Formula	Symmetry	System	Functional	Vacuum work function [eV]	lab value
Er2Ni2In	Cmmm	(010) slab, terminated by In over Er	r2SCAN	4.15	-
ZrSb2	Pnnm	(010) surface, ending in Sb over Sb and Zr	r2SCAN	4.79	-
La2MgCu2	P4/mbm	(110) slab, terminated by a half-occupied layer of Mg over La	r2SCAN	3.18	-
YNiAl4	Cmcm	(112) slab, terminated by Al over Ni	r2SCAN	4.25	-
Ti3AlC4	Pm-3m	(100) slab, terminated by TiAlC2 over Ti2C2	r2SCAN	4.74	-
Ta3Mo3N4	P4mm	(101) slab, terminated by 2 Ta over 2 N	r2SCAN	4.53	-
Fe3CoB4	Pm	(100) slab, terminated by FeB over FeB and FeB	r2SCAN	4.65	-
C40 tantalum disilicide	-	(10-10) slab, terminated by a half-occupied layer of Si over Ta	r2SCAN	4.34	TaSi2 (P6222): work function = 4.71 eV (298 K)
Y2IrAgC	P4/mmm	(110) slab, terminated by a half-occupied layer of Y over IrAgC	r2SCAN	2.83	-
antiperovskite Ni3CdN	-	(111) slab, terminated by Ni3Cd over N	r2SCAN	4.97	-
LaAu2In2	I4/mmm	(001) slab, terminated by Au over La	r2SCAN	4.03	-
Cu6Sn5	C2/c	(102) slab, terminated by Sn over Cu6Sn3	r2SCAN	4.46	-
Hägg carbide (Fe5C2)	-	(001) slab, terminated by FeC over Fe	r2SCAN	4.25	-
Tb2Al3Si2	C2/m	(010) slab, terminated by Tb2Al3Si2 over Tb2Al3Si2	r2SCAN	3.90	-
LaZnGa	P63/mmc	(0001) slab, terminated by a half-occupied layer of La over ZnGa	r2SCAN	1.93	-
BaAuSn3	I4mm	(001) slab, terminated by a half-occupied layer of Ba over Au	r2SCAN	1.68	-